DFT results

Compound  Space group  System  Method  Tensile surface stress averaged over directions [N/m]
Sr3Au4Si4(1 1 4)  Immm, No. 71  terminated by Si over Si and SrAu  r2SCAN  0.2
MnNb3O6(1 1 -1)  C2/m, No. 12  terminated by 2 O over O  r2SCAN  0.7
Rh5B4  P63/mmc  (10-10) surface, ending in Rh (out of Rh3B4) over 2 B (out of Rh3B4), half a plane of Rh, Rh3B2 (out of Rh3B4), Rh2B4 (out of Rh3B4) and 4 Rh  r2SCAN  2.8
bismuth pentafluoride(1 0 0)  I4/m, No. 87  terminated by F over F  r2SCAN+rVV10  0.0
FeNi(0 0 1)  C2/m, No. 12  terminated by Ni over Fe  r2SCAN  1.7
B2 YAg(1 0 0)  -  terminated by a half layer of Ag over Y  r2SCAN  0.6
Ba7Ir6O19  C2/m  (001) surface, ending in Ba over O  r2SCAN  0.6
LaRh3B2  P6/mmm  (10-10) surface, ending in half a plane of LaRh over B  r2SCAN  2.0
Y9In3N2  P-3m1  (0001) surface, ending in Y3In over N, Y3In and N  r2SCAN  1.2
AgCd2GaS4(1 1 0)  Pmn21, No. 31  terminated by Ag over S  r2SCAN  -0.2
LaSbS(1 0 0)  P4/nmm, No. 129  terminated by a half layer of LaSbS over LaSbS  r2SCAN+rVV10  0.3
Rb3NaTiO4(1 0 0)  P21/c, No. 14  terminated by Rb over O  r2SCAN  0.1